ωB97M-V//ωB97X-D3(BJ) gives the gas-phase dissociation ScH(NEtMe)2⁺ (rearranged) → ScH(NEtMe) + NEtMe⁺ (rearranged) (remark: not checked against measurements) a fragmentation energy at 0 K of 1.83 eV.

rev-vdW-DF2 predicts that the band of the In-O stretch of OH bonded to Al and In (mixed with the skeletal bend at Al bonded to two C and two O; one mode per cell) at the reacting site after the step O-H* + AlMe3 → O-AlMe2* + CH4 on a-InGaZnO$_{4}$ surface at a coverage of 6.9 OH/nm² (1.2 nm² surface cell) (remark: one small patch, and a learned potential made the glass; the product may have lower forms) has a d$_{avg}$ of the bonds involved in the stretching mode of 2.200 Å.

RPBE on rescaled r²SCAN geometries predicts that B hopping between interstitial positions in Nb$_{4}$N$_{3}$ (I4/mmm) (via a kick-out step in which B replaces a lattice N atom) (remark: not checked against measurements; a lower path may have been missed) has a migration barrier for 3D diffusion without ZPE correction of 4.52 eV and an energy barrier to diffusion in 3D with zero-point vibrational energy from r2SCAN of 4.49 eV.

DFT (PBEsol) gives the band of the antisymmetric deformation of CH3 bonded to O (2 modes per cell) at the reacting site after the step O-H* + SiMe3(OMe) → O-SiMe2(OMe)* + CH4 on amorphous SiO2 with 4.1 OH per nm² (1.5 nm² cell) (remark: not checked against measurements; one small patch, and a learned potential made the glass; the product may have lower forms) a per-cell infrared absorption intensity for light polarized normal to the surface of 4.0 km/mol.

RPBE at r²SCAN's lattice gives Si$_\text{Hf}$-W$_\text{Hf}$ in HZO (HfZrO$_{4}$) (Pc) (polar orthorhombic phase, Hf and Zr in alternate (001) planes, charge +2, C1 symmetry, local vibrational mode: the 2nd highest of 3 found about its light atoms, mainly a stretch of O-Si) (remark: its lab check passed, but had no case like this) a harmonic frequency calculated in the 96-atom host supercell with one k-point of 866 cm^-1.

optB88-vdW//rev-vdW-DF2 predicts that the reaction MoOCl4* → MoCl4* + O* on Si-terminated Mo3Si(110) precovered with 14.8 H per nm² (1.35 nm² cell) (remark: the same calculation in rev-vdW-DF2 missed its lab check on clean surfaces' barriers; the saddle has no imaginary mode on a rigid slab; the layer rearranges into a higher form than its reference, and a lower one may exist; the saddle is mainly another motion than the bond's breaking) has a change in apparent activation energy relative to the clean surface, both measured from the gas phase of 0.83 eV.

r2SCAN meta-GGA gives an O atom (of a hydroxyl; neighbours Zn at 2.07 Å (which has 4 O), In at 2.14 Å (5 O); H at 0.994 Å; 0.99 Å from the defect) at interstitial H (charge -1; as a hydroxyl; nearest metals Zn at 2.5 Å, In at 2.6 Å, In at 2.9 Å, In at 2.9 Å and In at 3.0 Å) in amorphous In-Zn oxide (In:Zn = 5:1) (remark: not checked against measurements; a learned potential made the glass; it may ionize in a larger cell; metals trap two of the electrons, and in HSE06 such forms are almost never as stable as charge +1; without the cell's charged background, about 0.2 eV higher per unit of positive charge; with the core hole its sign may differ) an initial-state contribution to the O 1s binding energy shift from the average over O atoms in the defect-free film of 0.41 eV and an initial-state ΔBE(O 1s) vs. the same atom without the defect of 0.12 eV.

vdW-DF2 predicts that HNMe2 adsorbed on bare ZrN(100) (coverage 0.73 per nm², intact) (remark: the same calculation in r2SCAN+rVV10 missed its lab check) has an E$_{ads}$ (negative for stable adsorption) of -1.05 eV.

RPBE//rev-vdW-DF2 predicts that Al(C$_{2}$H$_{5}$)$_{2}$F(a) → Al(C$_{2}$H$_{5}$)F(a) + C$_{2}$H$_{5}$(a) at the Al-terminated NiAl(100) surface (remark: this method puts whole depositions too far uphill) has a ΔE$_{r}$ (each adsorbed species calculated separately) of -0.74 eV.

PBEsol on HSE06 geometries gives Ga$_\text{Zr}$-Si$_\text{Zr}$ in monoclinic zirconium oxide (charge 0, spin 1/2, about C1 symmetry, nucleus: Zr with 7 O at 2.04 to 2.36 Å, 2.16 Å from the atom with the most spin) (remark: a lower, rearranged state exists; the isotropic part is numerically unsure by about 3 MHz; the isotropic part lacks core polarization) a ⁹¹Zr isotropic hyperfine coupling constant of 7.32 MHz.

TASK predicts that interstitial-type C defect near the boundary of non-crystalline Al$_{2}$O$_{3}$ on non-crystalline InGaZn$_{4}$O$_{7}$ (5.7 Å into the amorphous InGaZn4O7 from interface 2, bonded to 3 O at charge +4, bonded to 1 In + 2 O at charge +2) (remark: one site in one model; the glass itself may hold the carrier; includes a wider rearrangement of the stack; not converged with the cell's size; an unsure charge correction; its depth differs with its charge; the same calculation in HSE06 missed its lab check) has an ε(+4/+2) − E$_{VBM}$, a-InGaZn$_{4}$O$_{7}$ of 1.99 eV.

PBEsol ΔSCF on r²SCAN+rVV10 geometries gives an N atom (in C4H10N; bonded to 2 C, and to Ti of the surface) of the adsorbed product of the step Ta(NtBu)(NEt2)3 → Ta(NtBu)(NEt2)2* + NEt2* on bare TiN (100) substrate (coverage = 0.86/nm2) (remark: its lab check passed, but had no case like this; the product may have lower forms; the hole is probably overscreened in this small cell) a N 1s binding energy (referenced to the Fermi level, calibrated to one measured line) of 397.94 eV and a N 1s binding energy shift relative to the substrate peak of 0.50 eV.

r²SCAN+rVV10//rev-vdW-DF2 gives the decomposition of Al(CH$_{3}$)$_{3}$* to Al(CH$_{3}$)$_{2}$* + CH$_{3}$* on N(CH$_{3}$)$_{2}$-covered Al/Sc-terminated Al$_{3}$Sc(111) at 4.3 N(CH$_{3}$)$_{2}$/nm² (supercell area of 1.16 nm²) (remark: the same calculation in rev-vdW-DF2 missed its lab check on clean surfaces' barriers; the surface itself rearranges; the saddle has no imaginary mode on a rigid slab; the layer rearranges into a higher form than its reference, and a lower one may exist; the barrier may be too low, as DFT didn't follow the whole path) an intrinsic activation energy of the surface step, from the adsorbed reactant of 1.20 eV.

rev-vdW-DF2//r²SCAN+rVV10 predicts that the reaction Hf(OiPr)2* + Cl* + iPrOH(g) → Hf(OiPr)3* + HCl(g) at a top Hf atom (originally bonded to 4 O and 3 Cl) on chlorinated monoclinic HfO2(-111), with 9.2 Cl per nm² (1.31 nm² cell) (remark: not checked against measurements; includes the strain of a crowded layer; may include a rearrangement of the surface) has a reaction energy of the ligand uptake step of -0.02 eV.

ωB97M(2) with measured sublimation enthalpies gives the reaction 3 MoO2Br2(g) + 4 NH3(g) → Mo(s) + 2 MoOBr3(g) + 2 H2(g) + 2 N2(g) + 4 H2O(g) (remark: the same calculation in ωB97M-V missed its lab check) a change in enthalpy on reaction, ΔH, at 298 K of 1.88 eV.

optB88-vdW//rev-vdW-DF2 gives the reaction Ru(tmm)(CO)* → Ru(tmm)* + CO* on Al/Ru-terminated RuAl(110) (tmm: trimethylenemethane) (remark: this method puts whole depositions too far uphill) a ΔE$_{r}$ (each adsorbed species calculated separately) of -0.20 eV.

harmonic transition-state theory on optB88-vdW//rev-vdW-DF2 predicts that the reaction SiH2Cl2* → SiHCl2* + H* on Ni/Si-terminated NiSi(111) precovered with 1.9 Me-amd per nm² (1.54 nm² cell, Me-amd: N,N'-dimethylacetamidinate) (remark: the same calculation in rev-vdW-DF2 missed its lab check on clean surfaces' barriers; the layer rearranges into a higher form than its reference, and a lower one may exist; the barrier may be too high, as the path starts above the reactants' lowest state; the search may have missed a lower arrangement of the layer; the saddle is mainly another motion than the bond's breaking) has a log₁₀(k_−1/s⁻¹), reverse step, per site with θ = 1 for each reacting adsorbate, T = 300 °C of -1.5.

PBEsol on r²SCAN geometries predicts that an additional Be atom in porous low-k organosilicate (SiCOH) containing two CH3 groups for every three Si (net charge 0, mean of per-cell minimum-energy sites) (remark: not checked against measurements; the glass is a bond-switching model) has an insertion energy relative to bulk Be of 0.59 eV and a solution energy relative to an isolated Be atom of -3.39 eV.

LDA + Kubo-Greenwood on PBEsol geometries predicts that randomly placed Ge atoms on Rh sites in metallic rhodium (Rh) (Fm-3m) (concentration of 12.0 per 100 host sites, no thermal vibrations, isotropic average) has a residual resistivity ρ$_{0}$ of 43.4 μΩ·cm and a ratio of residual resistivity ρ$_{0}$ to defect content of 3.6 μΩ cm per % of sites.

r2SCAN meta-GGA predicts that an O atom (bonded to 2 Ga and 1 Zn; 3.02 Å from the defect) at an O vacancy (charge +2; the missing O was bonded to 4 Zn; nearest metals Zn at 2.4 Å, Zn at 2.8 Å, Zn at 3.0 Å, Zn at 3.1 Å and Ga at 3.6 Å) in a-InGaZnO (In:Ga:Zn = 1:3:6) (remark: not checked against measurements; a learned potential made the glass; includes a lasting rearrangement of the glass; without the cell's charged background, about 0.2 eV higher per unit of positive charge; with the core hole its sign may differ) has an initial-state contribution to the O 1s binding energy shift from the average over O atoms in the defect-free film of 0.37 eV and an initial-state ΔBE(O 1s) vs. the same atom without the defect of 0.10 eV.

detailed balance with unit sticking on RPBE//rev-vdW-DF2 predicts that HCHO* on Al-terminated Ni$_{2}$Al$_{3}$(10-11) (remark: the same calculation in rev-vdW-DF2 missed its lab check on binding energies) has a log10 of the rate constant for desorption in s⁻¹ at 200 °C of -3.2, a log10 of the rate constant for desorption in s⁻¹ at 300 °C of 0.3 and a log10 of the rate constant for desorption in s⁻¹ at 400 °C of 2.8.

optB88-vdW on rev-vdW-DF2 geometries predicts that an ordered monolayer of the carboxylic acid C19H38O2 (R-COOH → RCOO* + ½ H2, R = octadecyl) on (111) face of bare aluminum (surface density 3.63 molecules per nm², 1 in each cell) (remark: this kind of calculation missed its lab check; such changes were mostly too negative; noisy by about 0.05 eV; a thicker slab binds a little more weakly) has a work function change upon coating of -1.64 eV.

transition-state theory on r²SCAN+rVV10 gives one W atom adsorbed on two Mo monolayers grown pseudomorphically on Ru(0001) (remark: not checked against measurements; the search for paths was incomplete; a lower route may have been missed; the adatom is partly embedded, or the surface buckles under it; the added element's arrangement is assumed; the prefactor is assumed, and may be tenfold off) a site-to-site jump frequency per path along the second-easiest direction at 25 °C of 18000 s⁻¹, a site-to-site jump frequency per path along the second-easiest direction at 100 °C of 1.2e+06 s⁻¹, a site-to-site jump frequency per path along the second-easiest direction at 250 °C of 1.5e+08 s⁻¹ and a site-to-site jump frequency per path along the second-easiest direction at 400 °C of 2.3e+09 s⁻¹.

DD-PBE0 on HSE06 geometries predicts that Zn$_\text{Si}$-Na$_\text{i}$ in diamond cubic silicon (Fd-3m) (charge 0, spin 1/2, about Cs symmetry, nucleus: Si with 3 Si at 2.33 to 2.41 Å, 1 Zn at 2.71 Å and 1 Na at 2.77 Å, with the most spin) (remark: probably depends on the cell's size) has a Voronoi atomic spin population ρ of 0.252 electrons.